First-principles data

Cu₂Mg₃As₂Te (P4/mmm, No. 123), substitutional Br on the Te site (Br_{Te}), 1 in 4 | PBEsol | average DOS within approximately ±0.4 eV of the Fermi level: 0.292 states/eV per atom
SnPtSe₄ (tin platinum selenide) (P3̄m1, No. 164), substitutional I on the Se site (I_{Se}) (next to 3 Sn), 1 in 16 | LDA (remark: doubtful: it includes the strain energy of another functional's geometry) | energy of substitution: -0.13 eV